trigonal Rb2PtC2 [P-3m1], (10-10) facet, Rb termination above PtC2, from the bulk band edges by r2SCAN (remark: The ionisation energy lies outside the usual range, so it may be wrong) → IP 1.76 eV
monoclinic CaSeO3 [P21/c], (100) facet, O termination above Se, from the bulk band edges by HSE06 → IP 6.76 eV
rhombohedral CdGaSbSe [R3m], (01-18) facet, CdGaSb termination above Se, from the bulk band edges by r2SCAN+rVV10 → IP 4.95 eV
tetragonal BaCrF4 [I4/mcm], (101) facet, half a plane of Cr termination above F, from the bulk band edges by r2SCAN+U → IP 4.65 eV
orthorhombic Rb2CuBr3 [Pnma], (100) facet, Rb termination above Br and Br, from the bulk band edges by r2SCAN+rVV10 → IP 3.64 eV
wolframite-type ScNbO4, (001) facet, O termination above O and ScNb, from the bulk band edges by HSE06 → IP 8.19 eV
tetragonal Ga2TeSe4 [I4/m], (100) facet, 2 Se termination above Ga2Te, from the bulk band edges by HSE06 → IP 6.44 eV
tetragonal CdZnGe2As4 [I-4], (001) facet, half a plane of As termination above ZnGe, from the bulk band edges by HSE06 → IP 5.33 eV
orthorhombic Ba5In4Te4S7 [Imm2], (010) facet, Te termination above In, from the bulk band edges by HSE06 → IP 5.72 eV
tetragonal YCu2O4 [I41/a], (101) facet, O termination above O and 3 Cu, from the bulk band edges by HSE06 → IP 8.62 eV
orthorhombic Y2ZnS4 [Pnma], (121) facet, half a plane of S termination above S, half a plane of S and S, from the bulk band edges by r2SCAN → IP 6.64 eV
tetragonal ZnF2, (101) facet, F termination above Zn, from the bulk band edges by r2SCAN → IP 8.47 eV
monoclinic LiBS2O8 [Pc], (010) facet, half a plane of O termination above O, O, LiO, S, S, B, O, O, O, O, O, O, O, O, B, S, S, LiO, O, O, 2 O and O, from the bulk band edges by HSE06 → IP 10.56 eV
monoclinic Ca2ZrSi4O12 [P21/m], (001) facet, O termination above 2 O, from the bulk band edges by HSE06 → IP 7.87 eV
tetragonal Ga2SiTe [I-42d], (101) facet, half a plane of Ga termination above Te, from the bulk band edges by r2SCAN+rVV10 → IP 4.75 eV
3R-MoSe2, (0001) facet, Se termination above Mo, from the bulk band edges by HSE06 → IP 5.30 eV
monoclinic Gd2Ti2O7 [C2/m], (111) facet, O termination above GdO, from the bulk band edges by r2SCAN → IP 6.42 eV
Sr2Ni(SeO3)3 [P-1], (010) surface, ending in O over SrSe, from the bulk band edges by r2SCAN+U → IP 5.37 eV
cubic ErPtSb [F-43m], (311) facet, half a plane of Er termination above Sb, from the bulk band edges by r2SCAN (remark: 4f levels left out) → IP 3.18 eV
orthorhombic BaCaSi [Pnma], (001) facet, Ba termination above Si, from the bulk band edges by HSE06 → IP 2.30 eV
cubic Co4B6O13 [I-43m], (110) facet, half a plane of B termination above 2 O, from the bulk band edges by r2SCAN+U → IP 7.26 eV
BaUO4 [Pbcm], (102) surface, ending in O over O and 2 O, from the bulk band edges by r2SCAN → IP 6.23 eV
monoclinic Ga2O3, (001) facet, O termination above Ga, from the bulk band edges by HSE06 → IP 9.21 eV
rhombohedral Ba4ZrO6 [R-3c], (01-12) facet, O termination above Ba, from the bulk band edges by r2SCAN → IP 4.61 eV